First-principles data

Within LAK on r²SCAN geometries, a Zn atom (bonded to 4 O; 2.11 Å from the defect) at an O vacancy holding one H (charge +1; as H on metal; the missing O was bonded to 1 Ga and 2 Zn; nearest metals Ga at 1.9 Å, Zn at 2.1 Å, Zn at 2.2 Å, Zn at 3.0 Å and Ga at 3.0 Å) in underdense amorphous InGaZnO4 of density 5.24 g/cm³ (remark: such values missed their lab check; a learned potential made the glass; includes a lasting rearrangement of the glass) is found to have an electric quadrupole interaction constant C_Q(⁶⁷Zn) of -20.9 MHz.